Simulation summary

SG4 gives orthorhombic NbVNi₈ (Pmmm) a volume of 11.3 Å³/atom.